DFT results

1. InGaZnO4 quenched into the amorphous state at 3 K ps⁻¹, O atom (bonded to 1 In, 1 Ga and 2 Zn; 3.90 Å from the defect) at interstitial H (charge -1; as H on metal; nearest metals Zn at 1.8 Å, In at 2.0 Å, In at 2.4 Å, Ga at 2.7 Å and Ga at 2.7 Å): DFT (r2SCAN) (remark: such values missed their lab check; a learned potential made the glass; usually not the lowest form at this charge) C_Q (e²qQ/h) of ¹⁷O 1.83 MHz, ηQ 0.66
2. amorphous In-Ga-Zn oxide (In:Ga:Zn = 5:1:3), O atom (bonded to 1 In and 3 Zn at 1.93 to 2.16 Å), defect-free, quenched sample 4: LAK on r²SCAN geometries (remark: such values missed their lab check; a learned potential made the glass) C_Q (e²qQ/h) of ¹⁷O -2.26 MHz
3. Ga-Zn-O in the amorphous phase (Ga:Zn at. ratio 2:1), O atom (bonded to 3 Ga; 2.90 Å from the defect) at interstitial H (charge -1; as H on metal; nearest metals Ga at 1.6 Å, Ga at 1.9 Å, Ga at 2.6 Å, Zn at 2.7 Å and Zn at 3.2 Å): LAK on r²SCAN geometries (remark: such values missed their lab check; a learned potential made the glass; usually not the lowest form at this charge) C_Q (e²qQ/h) of ¹⁷O 3.42 MHz